Simulation summary

| compound | space group | functional | Ni magnetic moment [μB] |
|---|---|---|---|
| Fe5NiRh6 intermetallic | Cmmm | DFT-r2SCAN | 1.02 |